Simulation summary

compound & space group & functional & remark & result \\
\hline
ZnInGa$_{5}$ & No. 123 & r2SCAN meta-GGA & - & ε″ (interband, 3 eV) 9.0; ε″ (interband, 5 eV) 1.5 \\
Rb3LuV2O8 & P-3m1 & r2SCAN with spin–orbit coupling & - & E$_{g}$ (r2SCAN+SOC) 3.76 eV \\
Tb$_{3}$In$_{5}$S$_{12}$ & No. 11 & r2SCAN meta-GGA & - & elastic tensor component C$_{11}$ 123 GPa; elastic tensor component C$_{12}$ 48.4 GPa; elastic tensor component C$_{13}$ 50.2 GPa; elastic tensor component C$_{22}$ 124 GPa; elastic tensor component C$_{23}$ 30.6 GPa; elastic tensor component C$_{33}$ 97.5 GPa \\
Sc$_{3}$Cu$_{4}$Sn$_{2}$ & No. 189 & r2SCAN meta-GGA & - & volume-normalized absorption cross section of a small nanosphere in water (400–700 nm) 17 μm²/μm³; volume-normalized absorption cross section of a small nanosphere in water (700–1350 nm) 6.3 μm²/μm³ \\
TaNi$_{3}$Zn$_{2}$ & No. 123 & r2SCAN meta-GGA & - & ε″ (interband, 0.5 eV) 71; ε″ (interband, 0.75 eV) 52; ε″ (interband, 1 eV) 34; ε″ (interband, 1.25 eV) 27; ε″ (interband, 1.5 eV) 24; ε″ (interband, 2 eV) 17 \\
TiTaNbRh & No. 216 & r2SCAN meta-GGA & - & average Bader volume of Ti 10.2 Å^3; average Bader volume of Ta 16.1 Å^3; average Bader volume of Nb 17.3 Å^3; average Bader volume of Rh 20.8 Å^3 \\
Ca2Pt4CuSb3 & P-4m2 & r2SCAN meta-GGA & - & magnitude of the Cu quadrupole coupling constant 7.25 MHz; Cu NQR frequency ν$_{NQR}$ (highest line) 3.62 MHz \\
FrBr$_{2}$ & No. 139 & r2SCAN+rVV10 & - & E_above_hull 30 meV per atom; ρ$_{calc}$ 4.77 g/cc; ΔH$_{f}$ (incl. SOC) -1.344 eV atom⁻¹ \\
Cs$_{2}$Mg$_{2}$SnTe$_{4}$ & No. 12 & r2SCAN+rVV10 & - & effective electron mass at 4° to the a direction 0.19 m₀; electron effective mass along b 1.4 m₀; electron effective mass at 4° from the normal to the ab plane 9.8 m₀ \\
Sc$_{4}$Bi$_{2}$PSe & No. 10 & r2SCAN meta-GGA & - & average Bader volume of Sc 11.9 Å^3; average Bader volume of Bi 38.0 Å^3; average Bader volume of P 30.4 Å^3; average Bader volume of Se 30.6 Å^3 \\
Na$_{2}$ZrSb$_{2}$Se$_{6}$ & No. 12 & r2SCAN+rVV10 & - & theoretical SOC-corrected minimum direct gap 1.30 eV \\
BaRhSb$_{2}$ & No. 63 & r2SCAN+rVV10 & - & Fermi-level density of states 0.43 per eV per atom \\
HoCrO$_{4}$ & No. 98 & r2SCAN+U & - & depth of the other spin channel's band edge below the valence band maximum 2.09 eV; width of the fully spin-polarized energy window above the CBM 0.65 eV \\
SrRu$_{2}$Si$_{2}$ & No. 139 & r2SCAN meta-GGA & - & lightness in the CIE L*a*b* color space 69; color coordinate a* -1; b* (CIELAB color) 1; C* (CIELAB color) 1 \\
V9Ir & C2/m & r2SCAN meta-GGA & - & electronic density of states N(E$_{F}$) with SO coupling 1.16 per eV per atom; SOC-corrected cohesive energy 5.06 eV atom⁻¹ \\
Mg$_{2}$AlPaS$_{6}$ & No. 146 & HSE06 hybrid DFT & - & theoretical energy band gap 2.8 eV \\
MoFeGa & No. 189 & r2SCAN meta-GGA & - & Ga 4p electron count per atom (filled states) 2.4; normalized first moment of the occupied Ga 4p projected density of states about E$_{F}$ -3.81 eV \\
Ni$_{8}$Bi$_{8}$SI & No. 75 & r2SCAN meta-GGA & - & theoretical energy band gap 0.0 eV \\
Rb$_{2}$MnZr$_{3}$O$_{8}$ & No. 160 & r2SCAN+U & - & spacing between the uppermost valence band and the next one of like spin 0.07 eV \\
Sc$_{3}$TiN$_{4}$ & No. 65 & r2SCAN meta-GGA & metallic, and in good metals electrons carry most of the heat & Wiedemann–Franz electronic thermal conductivity at room temperature 49 W/(m·K); ratio of bulk modulus to shear modulus 1.27; longitudinal wave velocity 10.2 km s⁻¹; speed of sound (transverse waves) 6.32 km s⁻¹; average acoustic velocity 6.97 km s⁻¹; Debye temperature 939 K; amorphous limit of the lattice thermal conductivity 2.6 W/(m·K) \\
ZrOsGe & No. 189 & r2SCAN meta-GGA & - & orbital-resolved DOS at E$_{F}$ for Zr 4d (eV⁻¹ per Zr atom) 0.50; orbital-resolved DOS at E$_{F}$ for Os 5d (eV⁻¹ per Os atom) 0.55; orbital-resolved DOS at E$_{F}$ for Ge 4s (eV⁻¹ per Ge atom) 0.018; orbital-resolved DOS at E$_{F}$ for Ge 4p (eV⁻¹ per Ge atom) 0.18 \\
EuIr$_{2}$P$_{2}$ & No. 154 & r2SCAN meta-GGA & - & absolute value of the spin moment μ$_{S}$ at the Eu site (SOC included) 6.71 μ_B \\
Rb$_{2}$MgSiS$_{4}$ & No. 70 & r2SCAN+rVV10 & - & electron effective mass along a 0.32 m₀; electron effective mass along b 0.36 m₀; electron mass parallel to the c-axis 0.40 m₀ \\
YCuSe$_{2}$ & No. 14 & r2SCAN meta-GGA & - & conduction-band effective mass 0.36 m₀ \\